1. intermetallic Ta$_{2}$W$_{2}$Cu (space group I4/mmm, No. 139): r2SCAN meta-GGA mean atomic volume 15.9 Å3/atom
2. Sr$_{2}$Au$_{3}$Ge (strontium gold germanide) (space group R-3m, No. 166), +0.75% biaxial strain in the (0001) plane: HISS mean atomic volume 23.0 Å3/atom
3. Ge3SnO6 (space group R-3): r2SCAN meta-GGA (remark: doubtful) hole eff. mass (directional harmonic avg.) 1.332 mₑ, polycrystalline shear modulus in the Voigt-Reuss-Hill approximation 84.69 GPa, VRH-averaged elastic modulus E 209.7 GPa, elastic stiffness coefficient c$_{11}$ 285.8 GPa, elastic stiffness coefficient c$_{12}$ 101.4 GPa
4. Na$_{2}$InNbO$_{4}$ (sodium indium niobium oxide) (space group I-42m, No. 121): r2SCAN+D3(BJ) conduction-band effective mass 0.60 mₑ
5. BaPdAlSi2 (space group I4mm, tetragonal): DFT (PBEsol) softest optical mode frequency at q = 0 (negative if unstable) 86.95 1/cm, basal-plane ρ$_{e}$-ph at 300 K 32.17 micro-ohm cm, phonon resistivity ρ$_{ph}$ parallel to c at T = 300 K 24.18 micro-ohm cm, electron-phonon coupling parameter 0.531, conduction-electron mean free path at 300 K 7.277 nm
6. Pt$_{5}$Se$_{6}$Te$_{4}$ (space group P3m1, No. 156): BEEF-vdW density of states within about 0.4 eV of the Fermi energy 0.369 states/eV per atom
7. GeSn$_{2}$Si (space group Cm, No. 8): HISS (remark: doubtful) calculated VBM–CBM gap 0.37 eV
8. intermetallic TaNiGa (space group F-43m, No. 216), +2% biaxial strain in the (001) plane, other dimensions held: optB88-vdW strain energy 14.32 meV/atom, mean in-plane stress σ$_{∥}$ (positive = tensile) 7.012 GPa
9. LiO (lithium peroxide) (space group P-62m, No. 189), +2% uniaxial strain along [1-100]: r2SCAN meta-GGA strain energy 1.388 meV/atom, σ$_{uniaxial}$ (tensile > 0) 3.466 GPa
10. Al2GeSe (space group I-42d): HSE06 hybrid DFT calculated VBM–CBM gap 1.81 eV
11. MnHgSe$_{2}$ (manganese mercury selenide) (space group R-3m, No. 166): DFT (PBEsol) ΔH$_{f}$ -0.32 eV atom⁻¹
12. Sr$_{2}$TaNO$_{3}$ (space group Cmcm, No. 63): r2SCAN meta-GGA ΔH$_{f}$ -2.80 eV atom⁻¹
13. intermetallic TaNb$_{3}$Ni$_{2}$ (space group Amm2, No. 38), -0.8% biaxial strain in the (100) plane: PET-MAD-S 1.6 (machine-learned potential) mean atomic volume 15.4 Å3/atom
14. In$_{3}$PAsSb (space group C222$_{1}$, No. 20): DFT (PBEsol) calculated VBM–CBM gap 0.00 eV
15. CaMgTe$_{2}$ (calcium magnesium telluride) (space group R-3m, No. 166): GLLB-SC calculated E$_{g}$ (direct) 4.130 eV
16. ScCuIn (space group P63/mmc): DFT (PBEsol) density of states within about 0.2 eV of the Fermi energy 0.743 states/eV per atom, polycrystalline shear modulus in the Voigt-Reuss-Hill approximation 45.58 GPa, VRH-averaged elastic modulus E 117.0 GPa, Poisson's ratio (Hill) 0.283, aggregate compressional wave velocity V$_{P}$ 4.705 km s⁻¹, transverse acoustic velocity v$_{T}$ in polycrystalline form 2.587 km s⁻¹